Simulation summary

crystal & case & functional & remark & result \\
\hline
corundum (aluminum(III) oxide) & Fe atom occupying an Al lattice site (Fe(Al)), total spin moment of 4 μB in the -1 charge state and 3 μB in the -2 charge state & DD-r2SCAN & such barriers missed their lab check, and real ones can be far lower & electron capture barrier Eb (classical, CCD, initial charge state q = -1) 0.00 eV; Marcus-theory energy barrier to electron capture, initial charge -1 0.00 eV \\
gas-phase DEA reaction ScOF + e⁻ → ScF⁻ + O & - & B2GP-PLYP-D3(BJ)//ωB97X-D3(BJ) & not checked against measurements & 0 K thermochemical threshold energy 5.99 eV \\